Q: What does LAK on r²SCAN geometries give for an O atom (bonded to 1 In, 1 Ga and 2 Zn; 2.55 Å from the defect) at an O vacancy (charge +2; the missing O was bonded to 2 In and 2 Zn; nearest metals Zn at 2.0 Å, In at 2.2 Å, In at 2.5 Å, Zn at 2.6 Å and Ga at 3.1 Å) in InGaZnO4 with an amorphous structure (remark: such values missed their lab check; a learned potential made the glass; includes a lasting rearrangement of the glass)?
A: The nuclear quadrupole coupling constant C_Q of ¹⁷O is 1.38 MHz.